DFT results

crystal	space group	case	theory	remark	result
monoclinic Na2MoO2Se2	C2/c, #15	using the Na2MoO2S2 cell parameters	GGA-PBEsol	without LO-TO splitting	maximum zone-center phonon frequency (no LO-TO splitting) 880 cm⁻¹
rhombohedral Sr4Te3	R-3m, #166	+2% strain along [11-20], no Poisson relaxation	GGA-PBEsol	-	strain energy per atom 2.196 meV atom⁻¹; stress along the uniaxial loading direction (positive for tension) 0.878 GPa